Within PBEsol, at 300 K with vibrations, Fe9BeAl17 [I4mm, no. 107] is found to have a V(300 K) from PBEsol including phonons of 12.43 Å3/atom.